crystal; space group; method; n (λ = 589 nm, E nearly ⊥ ab); RI at 589 nm (along b); refractive index for 589 nm light polarised at an angle of 6° to the a-axis
CaSc2Se4; P2/m; r2SCAN+rVV10 shifted to the HSE06 gap; 2.70; 2.97; 3.06